Computed values

## tetragonal HgCr$_{2}$O$_{4}$ (mercury chromite) in I4$_{1}$/amd, neutral Hg-site vacancy, 28-atom simulation cell
BEEF-vdW results
total magnetization of the cell: 0.002 μB
largest on-site spin moment: 2.749 μB

## wolframite-type nickel(II) molybdate, Cu replacing Mo, substituted fraction x = 1/4
r2SCAN+rVV10 results
remark: not the ground state; doubtful: the moment doesn't fit the electron count, so bands are partly filled on this k-mesh
total magnetization of the cell: 5.783 μB
largest on-site spin moment: 1.318 μB

## tetragonal Ca$_{2}$LiNSe in P4/mmm, C replacing N, substituted fraction x = 1/8
PBEsol+D3(BJ) results
total magnetization of the cell: 1 μB
largest on-site spin moment: 0.528 μB

## In4Ga3P6As in R3m, Ge substituting for P (site 1 of 6), 1 in 18
GGA-PBEsol results
remark: doubtful: it relaxed to a cell whose proportions differ from the given one's by over 8%
total magnetization of the cell: 0.000 μB
largest on-site spin moment: 0.000 μB

## ZnSe (zinc monoselenide), Ni replacing Zn, doped with 12.5% nickel
LDA results
remark: doubtful: the moment doesn't fit the electron count, so bands are partly filled on this k-mesh
total magnetization of the cell: 1.879 μB
largest on-site spin moment: 1.130 μB

## rhombohedral Cd$_{6}$S$_{4}$SeTe in R3, In replacing Cd (next to 3 S and 1 Se), substituted fraction x = 1/12
r²SCAN results
remark: doubtful: the moment doesn't fit the electron count, so bands are partly filled on this k-mesh
total magnetization of the cell: 0.778 μB
largest on-site spin moment: 0.199 μB

## monoclinic Al$_{3}$Ga$_{3}$N$_{5}$P in Pm, neutral Ga-site vacancy (site 2 of 3), 24-atom simulation cell
GGA-PBEsol results
remark: doubtful
total magnetization of the cell: 0.476 μB
largest on-site spin moment: 0.230 μB

## orthorhombic AgNi$_{2}$GaF$_{8}$ (silver nickel gallium fluoride) in Cmmm, neutral Ag antisite on the Ni site, 24-atom simulation cell
GGA-PBEsol results
remark: doubtful: the moment doesn't fit the electron count, so bands are partly filled on this k-mesh
total magnetization of the cell: 5.989 μB
largest on-site spin moment: 1.686 μB

## monoclinic Mo$_{4}$WS$_{8}$Se$_{2}$ in Cm, Re replacing Mo (site 3 of 4), substituted fraction x = 1/12
GAM results
remark: doubtful
total magnetization of the cell: 0.423 μB
largest on-site spin moment: 0.160 μB

## tetragonal CdIn$_{2}$O$_{4}$ (cadmium indium oxide) in I4$_{1}$/amd, vanadium replacing Cd, substituted fraction x = 1/4
r2SCAN+rVV10 results
remark: doubtful: the moment doesn't fit the electron count, so bands are partly filled on this k-mesh
total magnetization of the cell: 2.111 μB
largest on-site spin moment: 1.652 μB

## β-gallium monoselenide, Be replacing Ga, doped with 6.25% beryllium
r2SCAN50 results
remark: doubtful
total magnetization of the cell: 0.500 μB
largest on-site spin moment: 0.101 μB

## germanium-III, Mn substitutional (site 1 of 2), substituted fraction x = 1/48
GAM results
total magnetization of the cell: 2.999 μB
largest on-site spin moment: 3.789 μB

## CdAs2 in I4122, Pb substituting for As, 1 in 16
GGA-PBEsol results
remark: doubtful
total magnetization of the cell: 0.100 μB
largest on-site spin moment: 0.009 μB

## monoclinic Ti$_{2}$HfSiO$_{8}$ in P2, neutral Ti-site vacancy (site 1 of 2), 24-atom simulation cell
r²SCAN results
total magnetization of the cell: 4 μB
largest on-site spin moment: 0.726 μB

## wolframite-type manganese tungsten oxide, neutral W-site vacancy, 24-atom simulation cell
r²SCAN results
total magnetization of the cell: 14 μB
largest on-site spin moment: 3.773 μB

## monoclinic H$_{4}$CoO$_{2}$Br$_{2}$ in C2/m, neutral O interstitial, 27-atom simulation cell
GGA-PBEsol results
total magnetization of the cell: 9 μB
largest on-site spin moment: 2.445 μB